1. cubic nickel monoaluminide (110)/tetragonal V₃B₂ (201) interface: r²SCAN+rVV10 separation work 4.53 J m-2, minimum distance across the interface d_min 2.05 Å, contact potential 0.286 eV
2. trigonal silver subfluoride (01-11)/hexagonal zinc sulfide (10-10) interface: r²SCAN+rVV10 (remark: this method failed a lab check: work of separation) separation work 1.09 J m-2
3. anti-Ruddlesden-Popper Ca₄P₂O (001)/cubic strontium fluoride (110) interface, coincidence cell 2: r²SCAN+rVV10 separation work 0.710 J m-2, minimum distance across the interface d_min 2.30 Å, interfacial dipole shift 1.65 eV
4. L12 VRh₃ (110)/tetragonal molybdenum disilicide (101) interface, coincidence cell 3: r²SCAN+rVV10 separation work 4.79 J m-2, minimum distance across the interface d_min 2.28 Å, contact potential -0.750 eV
5. cubic cadmium sulfide (110)/tin selenide (100) [Pnma] interface: r²SCAN+rVV10 separation work 0.341 J m-2, minimum distance across the interface d_min 2.86 Å, interfacial dipole shift 0.549 eV
6. iridium (111)/lithium fluoride (001) interface: r²SCAN+rVV10 (remark: this method failed a lab check: a work of adhesion's change between two substrates) ideal work of separation (W_sep) 0.430 J m-2, work of adhesion (lesser of the work of separation and twice the metal surface energy) 0.427 J m-2, equilibrium contact angle 149 degrees
7. TaCoTe₂ homobilayer: r²SCAN+rVV10 (remark: this method failed a lab check: work of separation) interfacial work of separation 0.384 J m-2
8. P-3m1 BaMg2P2(0001) on Fdd2 Sr3P4(010): r²SCAN+rVV10 separation work 0.758 J m-2, minimum distance across the interface d_min 2.52 Å, interfacial dipole shift 0.618 eV
9. orthorhombic dicobalt silicide (100)/rhombohedral barium hexafluoronickelate(IV) (10-10) interface: r²SCAN+rVV10 (remark: this method failed a lab check: work of separation) separation work 1.68 J m-2
10. Nb₃SiTe₆ homobilayer: r²SCAN+rVV10 (remark: this method failed a lab check: work of separation) interfacial work of separation 0.367 J m-2
11. I4/mcm W2B(001) on P63/mmc Al5C3N(0001): r²SCAN+rVV10 (remark: this method failed a lab check: work of separation) separation work 2.71 J m-2
12. Fm-3m Pt(100) on Fm-3m Cu(100): r²SCAN+rVV10 separation work 4.10 J m-2, minimum distance across the interface d_min 2.43 Å, contact potential 1.21 eV
13. P-4m2 Si3Ge(112) [diamond structure (110)] on F-43m YPtSb(110): r²SCAN+rVV10 separation work 1.85 J m-2, minimum distance across the interface d_min 2.41 Å, interfacial dipole shift 1.12 eV
14. P63/mmc Ti3SiC2(0001) on P21/c La2SiO5(010): r²SCAN+rVV10 (remark: this method failed a lab check: work of separation) separation work 1.42 J m-2
15. rhombohedral TlErS₂ (0001)/rhombohedral KErS₂ (0001) interface: r²SCAN+rVV10 separation work 1.05 J m-2, minimum distance across the interface d_min 3.18 Å, interfacial dipole shift 3.11 eV
16. tetragonal tin (100)/hexagonal titanium monoselenide (10-10) interface: r²SCAN+rVV10 separation work 0.881 J m-2, minimum distance across the interface d_min 2.85 Å, contact potential 0.0616 eV